Relaxed structures from a DFT study of Si on B's site at the perfect screw dislocation in BN (F-43m)

They can include metastable forms and reference structures, such as a clean host or a free molecule. Learned potentials proposed many of the starting structures, and made any amorphous part.

The defect in the dipole's cell (B287N288Si, charge +1), relaxed in r2SCAN:
576
Lattice="13.5706 -12.5353 1.2763 13.1723 12.5353 -1.2763 0 0 10.2107" pbc="T T T"
N 7.885 5.988 -0.598
B 9.378 6.49 -0.471
N 10.876 3.885 -0.351
N 16.781 6.032 -0.361
B 18.26 6.562 -0.438
N 9.38 8.038 -0.444
N 15.312 3.935 -0.277
B 12.349 4.421 -0.31
B 16.777 4.478 -0.334
N 12.344 5.984 -0.332
B 13.817 6.523 -0.309
N 13.812 8.086 -0.282
B 10.857 8.572 -0.332
B 15.282 8.624 -0.277
N 13.868 1.826 -0.158
B 15.317 2.374 -0.195
N 10.854 10.133 -0.244
N 15.265 10.19 -0.198
B 12.312 10.68 -0.164
N 12.471 -0.289 0.029
B 9.504 0.193 0.008
B 25.113 0.23 0.009
B 2.744 0.285 0.024
B 13.905 0.258 -0.02
B 16.907 -1.817 0.196
N 8.151 -0.387 0.243
B 7.048 0.386 0.245
N 2.709 1.852 0.168
N 11.047 -2.4 0.25
B 4.16 2.396 0.253
N 4.161 3.951 0.342
B 19.952 -3.921 0.524
N 19.95 -2.345 0.484
B 8.084 -1.86 0.478
N 7.129 1.862 0.509
B 22.066 2.365 0.452
N 22.026 3.91 0.497
B 5.638 4.47 0.462
B 7.131 6.523 0.611
Si 20.419 0.29 0.703
N 20.517 1.962 0.686
B 6.575 -3.897 0.762
N 6.573 -2.337 0.812
B 21.531 -1.94 0.841
B 8.648 2.328 0.795
N 8.64 3.89 0.767
B 19.001 4.489 0.809
N 19.01 6.032 0.789
N 5.087 -4.417 0.861
N 17.525 3.958 0.929
B 10.128 4.407 0.869
N 10.122 5.966 0.851
B 11.601 6.498 0.925
B 16.035 6.549 0.94
B 17.514 2.409 1.02
N 13.098 3.907 0.998
B 14.564 4.449 0.991
N 14.562 6.01 0.965
N 11.598 8.058 0.955
N 16.031 8.11 0.964
B 13.068 8.598 1.007
B 3.551 -1.806 1.084
N 21.682 -0.508 1.118
N 11.657 1.798 1.079
N 16.07 1.855 1.104
B 13.112 2.341 1.078
N 13.055 10.163 1.089
B 14.512 10.707 1.123
N 25.856 -0.288 1.249
N 10.288 -0.32 1.341
N 14.66 -0.261 1.299
N 18.962 -0.259 1.312
N 3.497 -0.234 1.254
B 11.712 0.225 1.264
B 22.96 0.174 1.298
B 0.553 0.257 1.295
B 4.922 0.322 1.334
B 16.088 0.289 1.254
B 14.7 -1.831 1.433
N 11.868 -10.733 1.47
B 13.327 -10.191 1.472
B 13.265 -3.937 1.549
N 13.25 -2.373 1.469
B 10.297 -1.879 1.524
N 4.906 1.878 1.527
N 13.305 -8.627 1.552
B 14.773 -8.09 1.56
N 14.765 -6.528 1.587
B 11.804 -6.03 1.629
B 16.236 -5.996 1.613
N 11.798 -4.473 1.602
N 16.227 -4.435 1.591
B 17.698 -3.915 1.637
N 17.673 -2.349 1.558
B 19.132 -1.848 1.606
N 22.804 1.774 1.588
B 10.34 -8.11 1.68
N 10.326 -6.558 1.702
N 8.837 -2.42 1.699
B 6.366 2.407 1.711
N 19.212 -6.514 1.762
B 8.83 -3.949 1.77
N 6.388 3.942 1.786
B 7.33 -5.995 1.943
N 20.704 -4.457 1.884
B 21.26 4.447 1.868
N 7.331 -4.444 1.952
N 19.756 3.948 2.032
B 7.885 4.433 1.957
N 7.885 5.988 1.956
B 22.213 -3.985 2.08
B 19.72 2.424 2.123
B 9.378 6.489 2.087
B 18.261 6.56 2.116
N 9.38 8.035 2.116
B 4.335 -3.894 2.198
N 22.228 -2.466 2.162
B 5.786 -1.794 2.249
N 9.425 1.777 2.228
N 10.876 3.885 2.202
B 12.349 4.421 2.243
B 16.778 4.477 2.22
N 12.344 5.984 2.221
N 16.781 6.032 2.192
B 13.817 6.523 2.244
B 10.857 8.57 2.225
N 4.317 -2.326 2.28
B 23.69 -1.895 2.325
N 18.271 1.878 2.292
B 10.892 2.315 2.281
N 15.312 3.934 2.276
N 13.812 8.086 2.271
B 15.282 8.624 2.276
N 10.854 10.129 2.316
N 13.868 1.825 2.395
B 15.318 2.373 2.359
N 15.264 10.19 2.356
B 12.31 10.678 2.392
N 1.302 -0.261 2.532
N 23.698 -0.324 2.514
N 5.696 -0.207 2.534
B 13.905 0.257 2.535
B 18.26 0.319 2.515
N 12.47 -0.29 2.583
N 16.846 -0.236 2.581
B 9.504 0.193 2.561
B 25.112 0.225 2.578
B 2.743 0.285 2.578
N 14.077 -10.71 2.708
B 15.532 -10.167 2.744
B 12.498 -1.856 2.722
N 2.708 1.852 2.722
B 11.108 -10.214 2.821
N 15.518 -8.604 2.826
N 14.011 -4.452 2.838
B 15.478 -3.918 2.834
N 11.047 -2.4 2.803
N 15.457 -2.349 2.755
B 16.908 -1.815 2.753
N 8.151 -0.387 2.795
B 7.048 0.386 2.798
B 4.16 2.397 2.806
N 11.082 -8.646 2.9
B 12.558 -8.111 2.861
B 16.986 -8.068 2.883
N 12.547 -6.55 2.885
N 16.984 -6.509 2.913
B 14.02 -6.015 2.863
B 11.051 -3.955 2.89
N 4.161 3.952 2.895
B 9.577 -6.031 3.025
B 18.463 -5.988 2.991
N 9.575 -4.485 3.003
N 18.458 -4.426 2.972
N 19.937 -2.345 3.023
B 8.084 -1.86 3.031
B 22.026 2.334 3.023
B 5.639 4.472 3.015
N 8.084 -6.54 3.149
B 19.946 -3.914 3.075
N 7.129 1.862 3.062
N 22.013 3.893 3.053
B 7.131 6.528 3.164
B 6.575 -3.898 3.315
N 20.502 1.86 3.292
B 8.648 2.328 3.348
N 8.639 3.891 3.32
N 19.01 6.029 3.341
N 5.087 -4.418 3.414
N 6.572 -2.337 3.365
B 21.46 -1.871 3.367
B 10.128 4.407 3.422
B 19.003 4.484 3.363
N 10.122 5.967 3.405
N 17.526 3.956 3.481
B 14.564 4.449 3.543
N 14.562 6.01 3.518
B 11.601 6.498 3.479
B 16.035 6.549 3.492
N 11.598 8.058 3.509
N 16.031 8.11 3.517
B 3.551 -1.806 3.637
N 21.521 -0.387 3.592
B 20.416 0.386 3.577
N 11.657 1.798 3.631
B 13.112 2.341 3.631
B 17.517 2.405 3.571
N 13.098 3.907 3.55
B 13.067 8.598 3.561
N 13.054 10.163 3.643
N 16.07 1.855 3.656
B 14.511 10.706 3.677
N 25.856 -0.289 3.809
N 3.497 -0.234 3.807
N 19.06 -0.205 3.844
B 11.712 0.225 3.817
B 22.883 0.196 3.828
B 16.093 0.286 3.805
N 10.288 -0.32 3.894
N 14.661 -0.261 3.853
B 0.551 0.257 3.851
B 4.922 0.322 3.887
N 11.866 -10.735 4.026
B 13.325 -10.192 4.026
N 13.25 -2.373 4.022
B 14.7 -1.831 3.986
N 13.304 -8.627 4.106
B 14.773 -8.09 4.113
N 14.765 -6.527 4.14
N 16.231 -4.428 4.144
B 13.264 -3.937 4.102
N 17.685 -2.328 4.107
B 10.297 -1.879 4.077
B 19.15 -1.799 4.138
N 22.798 1.78 4.147
N 4.906 1.878 4.079
B 10.332 -8.12 4.234
B 11.802 -6.033 4.182
B 16.238 -5.993 4.166
N 11.797 -4.475 4.155
B 17.705 -3.903 4.188
N 10.322 -6.563 4.255
N 19.212 -6.511 4.315
B 8.829 -3.95 4.322
N 8.837 -2.42 4.252
B 6.366 2.408 4.263
N 6.388 3.944 4.339
N 20.702 -4.447 4.434
B 21.256 4.443 4.419
B 7.329 -5.997 4.496
N 7.33 -4.445 4.505
B 7.885 4.435 4.509
N 7.884 5.992 4.507
B 22.201 -3.958 4.622
N 19.757 3.947 4.584
B 9.375 6.496 4.635
N 22.206 -2.419 4.697
B 19.729 2.417 4.657
N 16.781 6.032 4.744
B 18.261 6.56 4.667
N 9.375 8.051 4.662
B 4.335 -3.894 4.751
N 4.317 -2.326 4.832
B 5.787 -1.794 4.801
N 9.425 1.777 4.78
N 18.27 1.883 4.845
B 10.892 2.315 4.833
N 10.876 3.885 4.754
N 15.311 3.935 4.828
B 12.349 4.42 4.796
B 16.778 4.477 4.771
N 12.345 5.984 4.773
B 13.817 6.523 4.796
N 13.813 8.085 4.823
B 10.853 8.577 4.775
B 15.283 8.624 4.828
B 23.671 -1.88 4.869
N 13.868 1.826 4.947
B 15.318 2.373 4.909
N 10.845 10.138 4.864
N 15.265 10.19 4.908
B 12.304 10.68 4.942
B 18.28 0.33 5.037
N 1.301 -0.261 5.086
N 12.471 -0.29 5.136
N 23.658 -0.316 5.052
N 5.696 -0.207 5.086
N 16.862 -0.231 5.126
B 9.504 0.193 5.114
B 25.091 0.228 5.123
B 2.743 0.285 5.131
B 13.906 0.257 5.087
N 14.076 -10.71 5.262
B 15.531 -10.167 5.297
N 15.462 -2.346 5.306
B 12.499 -1.856 5.274
B 16.915 -1.807 5.3
N 8.151 -0.387 5.348
B 7.048 0.386 5.35
N 2.708 1.852 5.274
B 11.1 -10.214 5.374
N 15.518 -8.603 5.379
B 12.556 -8.112 5.413
B 16.987 -8.067 5.435
N 12.547 -6.55 5.438
B 14.02 -6.014 5.415
N 14.013 -4.45 5.39
B 11.051 -3.956 5.442
B 15.48 -3.914 5.385
N 11.047 -2.4 5.356
B 4.16 2.397 5.358
N 4.161 3.952 5.448
N 11.079 -8.647 5.453
N 16.985 -6.507 5.465
B 18.464 -5.984 5.543
N 18.46 -4.42 5.524
B 9.576 -6.032 5.577
N 9.575 -4.485 5.556
B 19.945 -3.904 5.625
N 19.942 -2.334 5.579
B 8.084 -1.86 5.583
N 7.13 1.862 5.614
B 22.024 2.338 5.574
N 22.012 3.896 5.607
B 5.639 4.473 5.567
N 8.083 -6.541 5.702
B 7.131 6.529 5.715
B 6.575 -3.898 5.867
N 6.573 -2.337 5.917
B 21.452 -1.86 5.92
N 20.497 1.868 5.851
B 8.648 2.328 5.9
N 8.64 3.891 5.872
B 19.004 4.486 5.91
N 19.01 6.031 5.892
N 5.087 -4.418 5.966
N 17.525 3.959 6.032
B 10.127 4.408 5.973
N 10.121 5.969 5.954
B 11.601 6.499 6.029
B 16.035 6.549 6.044
B 20.415 0.396 6.126
B 17.515 2.411 6.115
N 13.098 3.907 6.103
B 14.564 4.449 6.095
N 14.562 6.011 6.07
N 11.598 8.06 6.058
N 16.031 8.11 6.069
B 13.068 8.599 6.111
B 3.552 -1.806 6.189
N 21.518 -0.382 6.171
N 11.657 1.798 6.184
N 16.07 1.857 6.207
B 13.111 2.342 6.182
N 13.055 10.164 6.192
B 14.512 10.707 6.227
B 16.098 0.291 6.348
N 10.288 -0.32 6.446
N 14.666 -0.259 6.404
N 25.843 -0.287 6.358
N 3.498 -0.234 6.359
N 19.063 -0.199 6.402
B 11.711 0.225 6.369
B 22.878 0.2 6.38
B 0.547 0.257 6.401
B 4.923 0.322 6.439
B 14.704 -1.829 6.537
N 11.86 -10.734 6.578
B 13.322 -10.193 6.578
N 13.252 -2.372 6.574
B 10.297 -1.879 6.629
N 4.907 1.878 6.632
N 13.303 -8.628 6.658
B 14.773 -8.089 6.665
N 14.766 -6.526 6.692
B 11.802 -6.032 6.734
B 16.239 -5.992 6.718
N 11.798 -4.474 6.708
N 16.233 -4.426 6.696
B 13.266 -3.936 6.654
B 17.707 -3.9 6.74
N 17.688 -2.324 6.66
B 19.149 -1.793 6.687
N 22.797 1.786 6.702
B 10.331 -8.119 6.785
N 10.322 -6.562 6.808
N 8.837 -2.42 6.804
B 6.366 2.408 6.816
N 19.213 -6.51 6.867
B 8.83 -3.95 6.875
N 6.388 3.943 6.891
B 7.329 -5.996 7.047
N 20.703 -4.445 6.987
B 21.258 4.448 6.968
N 7.331 -4.444 7.057
N 19.755 3.955 7.133
B 7.885 4.434 7.061
N 7.885 5.99 7.059
B 22.2 -3.957 7.174
B 19.73 2.429 7.19
B 9.377 6.492 7.185
B 18.26 6.564 7.217
N 9.379 8.042 7.209
B 4.335 -3.893 7.303
N 22.205 -2.413 7.255
N 9.426 1.777 7.333
N 10.876 3.885 7.306
B 12.349 4.421 7.348
B 16.776 4.479 7.322
N 12.344 5.984 7.325
N 16.78 6.033 7.296
B 13.817 6.523 7.348
B 10.857 8.574 7.324
N 4.318 -2.325 7.385
B 23.671 -1.88 7.421
B 5.787 -1.794 7.353
N 18.268 1.89 7.394
B 10.892 2.316 7.385
N 15.311 3.935 7.38
N 13.812 8.086 7.375
B 15.282 8.624 7.38
N 10.854 10.135 7.411
N 13.867 1.826 7.499
B 15.316 2.374 7.46
N 15.265 10.19 7.46
B 12.312 10.68 7.491
N 1.302 -0.26 7.635
N 23.651 -0.313 7.608
N 5.697 -0.207 7.639
B 13.905 0.257 7.637
B 18.264 0.354 7.559
N 12.47 -0.289 7.686
N 16.865 -0.228 7.68
B 9.504 0.193 7.666
B 25.093 0.23 7.675
B 2.743 0.285 7.682
N 14.075 -10.71 7.813
B 15.531 -10.167 7.849
B 12.499 -1.856 7.826
N 2.709 1.852 7.826
B 11.101 -10.212 7.925
N 15.518 -8.603 7.931
N 14.014 -4.449 7.943
B 15.482 -3.914 7.938
N 11.047 -2.4 7.908
N 15.464 -2.344 7.859
B 16.918 -1.806 7.852
N 8.151 -0.387 7.901
B 7.048 0.386 7.902
B 4.16 2.397 7.91
N 11.079 -8.645 8.005
B 12.557 -8.111 7.965
B 16.987 -8.067 7.987
N 12.548 -6.549 7.99
N 16.985 -6.507 8.018
B 14.021 -6.013 7.967
B 11.052 -3.955 7.994
N 4.161 3.951 8
B 9.577 -6.03 8.129
B 18.464 -5.986 8.095
N 9.576 -4.484 8.108
N 18.461 -4.421 8.077
N 19.947 -2.338 8.142
B 8.084 -1.859 8.136
B 22.036 2.345 8.115
B 5.639 4.471 8.119
B 19.947 -3.912 8.18
N 7.13 1.862 8.166
N 22.014 3.9 8.158
N 8.084 -6.538 8.254
B 7.132 6.524 8.268
B 6.575 -3.897 8.419
N 20.495 1.883 8.386
N 8.64 3.89 8.424
N 19.009 6.038 8.442
N 5.086 -4.416 8.518
N 6.573 -2.337 8.469
B 21.452 -1.883 8.487
B 8.648 2.328 8.452
B 10.128 4.407 8.526
B 19 4.498 8.456
N 10.122 5.967 8.507
B 20.403 0.42 8.633
N 17.524 3.961 8.584
B 14.564 4.449 8.648
N 14.562 6.011 8.623
B 11.601 6.498 8.582
B 16.035 6.549 8.597
N 11.598 8.059 8.611
N 16.031 8.11 8.622
B 3.552 -1.806 8.741
N 11.657 1.798 8.736
B 13.112 2.342 8.735
B 17.51 2.414 8.667
N 13.098 3.907 8.655
B 13.068 8.599 8.664
N 13.055 10.164 8.745
N 21.508 -0.365 8.751
N 16.067 1.858 8.758
B 14.512 10.707 8.78
N 25.855 -0.287 8.904
N 3.498 -0.234 8.911
B 11.712 0.225 8.921
B 22.904 0.21 8.943
B 16.086 0.291 8.9
N 10.288 -0.32 8.999
N 14.659 -0.259 8.952
N 19.069 -0.204 8.985
B 0.553 0.257 8.95
B 4.923 0.322 8.991
N 11.862 -10.733 9.13
B 13.325 -10.192 9.13
N 13.251 -2.372 9.126
B 14.701 -1.83 9.088
N 13.304 -8.627 9.21
B 14.774 -8.09 9.217
N 14.766 -6.526 9.245
N 16.232 -4.428 9.249
B 13.265 -3.936 9.206
N 17.688 -2.327 9.216
B 10.297 -1.879 9.181
N 22.804 1.791 9.25
N 4.907 1.878 9.184
B 10.335 -8.115 9.337
B 11.803 -6.031 9.287
B 16.239 -5.994 9.271
N 11.798 -4.474 9.26
B 17.706 -3.906 9.294
B 19.152 -1.821 9.256
N 10.323 -6.56 9.36
N 19.213 -6.512 9.42
B 8.83 -3.949 9.427
N 8.837 -2.419 9.356
B 6.366 2.407 9.368
N 6.388 3.942 9.444
N 20.705 -4.453 9.539
B 21.263 4.456 9.518
B 7.33 -5.992 9.599
N 7.331 -4.442 9.609
B 7.885 4.433 9.614
B 22.21 -3.974 9.72
B 19.722 2.473 9.724
N 19.751 3.976 9.676
N 22.223 -2.444 9.794
B 4.335 -3.894 9.856
N 4.317 -2.326 9.938
B 5.787 -1.794 9.906
N 9.426 1.777 9.886
N 18.262 1.891 9.948
B 10.892 2.315 9.938
B 23.691 -1.886 9.967
N 23.691 -0.315 10.146
B 18.209 0.336 10.13
N 1.303 -0.26 10.188
N 5.696 -0.207 10.191
N 16.832 -0.233 10.223
N 14.077 -10.709 10.365
B 15.532 -10.167 10.401
N 15.458 -2.349 10.411
B 12.499 -1.856 10.379
B 11.111 -10.208 10.476
N 15.518 -8.604 10.484
B 12.559 -8.11 10.517
B 16.987 -8.068 10.54
N 12.548 -6.549 10.542
B 14.021 -6.014 10.52
N 14.012 -4.451 10.495
B 11.052 -3.954 10.547
B 15.478 -3.918 10.491
N 11.083 -8.643 10.557
N 16.984 -6.509 10.57
B 18.464 -5.989 10.648
N 18.46 -4.426 10.63
B 9.578 -6.028 10.682
N 9.577 -4.483 10.661
N 8.086 -6.535 10.806
